Computed values

At the r²SCAN level, AlNb₂C MAX phase shows a thermal pressure slope ∂Pth/∂T along a at 300 K of 3.5 MPa/K, a thermal pressure coefficient along the b axis at 300 K of 3.5 MPa/K and a compressive thermal stress along c per unit temperature rise in a fixed cell at 300 K of 3.3 MPa/K.

According to r²SCAN, inverse spinel SnZn₂O₄ in Imma, No. 74 has a thermal pressure slope ∂Pth/∂T along a at 300 K of 3.2 MPa/K, a thermal pressure coefficient along the b axis at 300 K of 3.6 MPa/K and a compressive thermal stress along c per unit temperature rise in a fixed cell at 300 K of 3.5 MPa/K.

At the r²SCAN level, wurtzite ZnSe shows a thermal pressure slope ∂Pth/∂T along a at 300 K of 1.6 MPa/K, a thermal pressure coefficient along the b axis at 300 K of 1.6 MPa/K and a compressive thermal stress along c per unit temperature rise in a fixed cell at 300 K of 1.5 MPa/K.

According to r²SCAN, hcp Hf in P63/mmc has a thermal pressure slope ∂Pth/∂T along a at 300 K of 2.0 MPa/K, a thermal pressure coefficient along the b axis at 300 K of 2.0 MPa/K and a compressive thermal stress along c per unit temperature rise in a fixed cell at 300 K of 2.3 MPa/K.

At the r²SCAN level, Cu2MgGeSe4 in I-42m shows a thermal pressure slope ∂Pth/∂T along a at 300 K of 1.7 MPa/K, a thermal pressure coefficient along the b axis at 300 K of 1.7 MPa/K and a compressive thermal stress along c per unit temperature rise in a fixed cell at 300 K of 1.7 MPa/K.

According to r²SCAN, SnNb₂C MAX phase has a thermal pressure slope ∂Pth/∂T along a at 300 K of 3.5 MPa/K, a thermal pressure coefficient along the b axis at 300 K of 3.5 MPa/K and a compressive thermal stress along c per unit temperature rise in a fixed cell at 300 K of 4.6 MPa/K.

According to r²SCAN, tetragonal TiZn₂O₄ has a thermal pressure slope ∂Pth/∂T along a at 300 K of 4.5 MPa/K, a thermal pressure coefficient along the b axis at 300 K of 4.5 MPa/K and a compressive thermal stress along c per unit temperature rise in a fixed cell at 300 K of 4.5 MPa/K.

According to r²SCAN+rVV10, In₂Ba₄Te₂S₅ in P4/mbm, No. 127 has a thermal pressure slope ∂Pth/∂T along a at 300 K of 1.8 MPa/K, a thermal pressure coefficient along the b axis at 300 K of 1.8 MPa/K and a compressive thermal stress along c per unit temperature rise in a fixed cell at 300 K of 1.7 MPa/K.

At the r²SCAN level, SnGe₃ in P4̄m2, No. 115 shows a thermal pressure slope ∂Pth/∂T along a at 300 K of 1.2 MPa/K, a thermal pressure coefficient along the b axis at 300 K of 1.2 MPa/K and a compressive thermal stress along c per unit temperature rise in a fixed cell at 300 K of 1.2 MPa/K.

According to r²SCAN, GaCd₂AgS₄ in Pmn2₁, No. 31 has a thermal pressure slope ∂Pth/∂T along a at 300 K of 1.4 MPa/K, a thermal pressure coefficient along the b axis at 300 K of 1.1 MPa/K and a compressive thermal stress along c per unit temperature rise in a fixed cell at 300 K of 1.2 MPa/K.

According to r²SCAN, α-quartz SiO₂ has a thermal pressure slope ∂Pth/∂T along a at 300 K of 0.95 MPa/K, a thermal pressure coefficient along the b axis at 300 K of 0.95 MPa/K and a compressive thermal stress along c per unit temperature rise in a fixed cell at 300 K of 0.84 MPa/K.

According to r²SCAN, Al₃Ca₃SbSi₂O₁₄ in P321, No. 150 has a thermal pressure slope ∂Pth/∂T along a at 300 K of 2.5 MPa/K, a thermal pressure coefficient along the b axis at 300 K of 2.5 MPa/K and a compressive thermal stress along c per unit temperature rise in a fixed cell at 300 K of 2.7 MPa/K.